Computed values

Compound, Case, Theory, Remark, Dissociation energy (T = 0 K) [eV]
"gas-phase dissociation 1,3-C4H6⁺ → CH2CHCHCH⁺ (rearranged) + H", "parent molecule: 1,3-butadiene", ωB97M-V//ωB97X-D3(BJ), not checked against measurements, 2.85
gas-phase fragmentation of the GeFBr⁻ anion to F⁻ and neutral GeBr, -, ωB97M-V//ωB97X-D3(BJ), not checked against measurements, 3.25
the gas-phase dissociation PH2Br⁻ → PHBr + H⁻, -, ωB97M-V//ωB97X-D3(BJ), not checked against measurements, 3.42
the gas-phase dissociation Se(SiH3)Cl⁻ → Se(SiH3) + Cl⁻, -, ωB97M-V//ωB97X-D3(BJ), not checked against measurements, 0.89